Crystal & System & Functional & Remark & Result \\
\hline
Si & interstitial B, net spin 1 μB at charge 0 and 0 μB at charge -1 & HISS & one charge is never the lowest (negative U); from an extrapolated curve; such barriers missed their lab check, and real ones can be far lower & classical activation energy for hole capture at charge -1, from the CC diagram 0.64 eV \\
gallium nitride GaN & substitutional Mn on the Ga site, net spin 4 μB at charge 0 and 5 μB at charge -1 & r2SCAN & from an extrapolated curve; such barriers missed their lab check, and real ones can be far lower & classical activation energy for hole capture at charge -1, from the CC diagram 0.36 eV \\
4H-SiC & interstitial Ag, net spin 1 μB at charge +2 and 0 μB at charge +1, in a metastable form at charge +1 & r2SCAN & such barriers missed their lab check, and real ones can be far lower & classical activation energy for hole capture at charge +1, from the CC diagram 0.00 eV; ΔE$_{b}$ for h⁺ capture (Marcus), initial charge state +1 0.00 eV \\
m-HfO$_{2}$ & interstitial N, net spin 1 μB at charge -2 and 0 μB at charge -3 & HSE06 & one charge is never the lowest (negative U); the same atoms are lower as another defect; the carrier changes its orbital on the way; the host also self-traps holes; from an extrapolated curve; such barriers missed their lab check, and real ones can be far lower & classical activation energy for hole capture at charge -3, from the CC diagram 0.35 eV \\